Calculated properties

Task: estimate the r²SCAN with HSE06 band edges result for N on O's site in CaMg(AsO4)F (C2/c) (site 8f at 0.11 0.22 0.62).
Answer: zero phonon line (electron capture at charge 0) 3.41 eV, relaxation energy (electron capture at charge 0) 1.73 eV, mean phonon energy (electron capture at charge 0) 55 meV, lower bound on the Huang Rhys factor (electron capture at charge 0) 31.4, classical barrier to nonradiative capture (electron capture at charge 0) 0.41 eV and emission peak if radiative (electron capture at charge 0) 1.68 eV

Q: What does r²SCAN with HSE06 band edges give for S vacancy in Na2S2O3 (P21/c) (site 4e at 0.29 0.1 0.48)?
A: The zero phonon line (hole capture at charge -1) is 4.32 eV, the relaxation energy (hole capture at charge -1) is 2.15 eV, the mean phonon energy (hole capture at charge -1) is 37 meV, the lower bound on the Huang Rhys factor (hole capture at charge -1) is 57.6, the classical barrier to nonradiative capture (hole capture at charge -1) is 0.54 eV and the emission peak if radiative (hole capture at charge -1) is 2.16 eV.